Crystal; Case; Theory; Result
the reaction CH3CH2CHC* → CH3CHCHC* + H* on N/Ti-terminated TiN(100); -; rev-vdW-DF2; "transition-state C–H bond length for the bond being broken 1.58 Å; magnitude of the TS imaginary frequency with the slab atoms held fixed 694 1/cm; net QTAIM charge on the adsorbate in the transition state -0.25 e; ZPE correction to E_a,fwd -0.16 eV"
the reaction CH2C(O)O* + O* → CHC(O)O* + OH* on Ir(111); -; rev-vdW-DF2; "transition-state C–H bond length for the bond being broken 1.46 Å; TS H···O distance (bond formation) 1.16 Å; magnitude of the TS imaginary frequency with the slab atoms held fixed 1217 1/cm; net QTAIM charge on the adsorbate in the transition state -1.26 e; ZPE correction to E_a,fwd -0.17 eV"
dissociation of adsorbed CH₃ into adsorbed CH₂ and H on the Ni/Si-terminated NiSi(111) surface; -; rev-vdW-DF2; "transition-state C–H bond length for the bond being broken 1.87 Å; magnitude of the TS imaginary frequency with the slab atoms held fixed 629 1/cm; net QTAIM charge on the adsorbate in the transition state -1.00 e; ZPE correction to E_a,fwd -0.14 eV"
the reaction cyclo[CH(CH2CH3)CH2CH2CH2CH2]* → cyclo[C(CH2CH3)CH2CH2CH2CH2]* + H* on Ru/Si-terminated CsCl-type RuSi(110); -; rev-vdW-DF2; "transition-state C–H bond length for the bond being broken 1.85 Å; magnitude of the TS imaginary frequency with the slab atoms held fixed 423 1/cm; net QTAIM charge on the adsorbate in the transition state -0.23 e; ZPE correction to E_a,fwd -0.15 eV"
reaction CH4* → CH3* + H* on Al/Ni-terminated NiAl(110) precovered with 5.3 CH3 per nm²; supercell area of 0.94 nm²; rev-vdW-DF2; "transition-state C–H bond length for the bond being broken 1.56 Å; magnitude of the TS imaginary frequency with the slab atoms held fixed 1049 1/cm; net QTAIM charge on the adsorbate in the transition state -0.25 e; ZPE correction to E_a,fwd -0.13 eV"
dissociation of adsorbed CH₃CH₂CH₂ into adsorbed CH₃CH₂CH and H on the Co/Si-terminated CoSi(100) surface; -; rev-vdW-DF2; "transition-state C–H bond length for the bond being broken 1.89 Å; magnitude of the TS imaginary frequency with the slab atoms held fixed 318 1/cm; net QTAIM charge on the adsorbate in the transition state -0.85 e; ZPE correction to E_a,fwd -0.12 eV"
the reaction CH3CH2CH* → CH3CH2C* + H* on Si-terminated IrSi(011) (axes b < a < c); -; rev-vdW-DF2; "transition-state C–H bond length for the bond being broken 1.62 Å; magnitude of the TS imaginary frequency with the slab atoms held fixed 761 1/cm; net QTAIM charge on the adsorbate in the transition state -0.80 e; ZPE correction to E_a,fwd -0.14 eV"
dissociation of adsorbed CH₃CH₂OH into adsorbed CH₃CHOH and H on Ru(0001); -; rev-vdW-DF2; "transition-state C–H bond length for the bond being broken 1.52 Å; magnitude of the TS imaginary frequency with the slab atoms held fixed 915 1/cm; net QTAIM charge on the adsorbate in the transition state -0.11 e; ZPE correction to E_a,fwd -0.16 eV"